Simulation summary

HSE06+D3 gives (NO$_{2}$)$_{7}$Pd(NO)(PF$_{6}$)$_{8}$ in Cm a net magnetic moment μ of 0.00 μ_B/atom.
r2SCAN+rVV10 gives Bi2Se2S in Pnma a net magnetic moment μ of 0.00 μ_B/atom.
DFT (r2SCAN) gives ordered Ta$_{0.5}$Nb$_{0.5}$B in Pmn2$_{1}$ a net magnetic moment μ of 0.00 μ_B/atom.
DFT (r2SCAN) predicts that Ni4Al3Si in P21 has a net magnetic moment μ of 0.00 μ_B/atom.
DFT (r2SCAN) gives Ta$_{5}$Si$_{8}$ in I4/mcm a net magnetic moment μ of 0.00 μ_B/atom.
hybrid DFT (HSE06) gives Ba$_{3}$Ge$_{2}$Te$_{6}$ in R$\bar{3}$c a net magnetic moment μ of 0.00 μ_B/atom.
hybrid DFT (HSE06) predicts that BaCa$_{7}$Mn$_{15}$BeP$_{16}$ in P3m1 has a net magnetic moment μ of 0.12 μ_B/atom.
DFT (r2SCAN) predicts that Sc$_{6}$AgPb in P$\bar{6}$m2 (remark: the magnetic order is undecided) has a net magnetic moment μ of 0.36 μ_B/atom.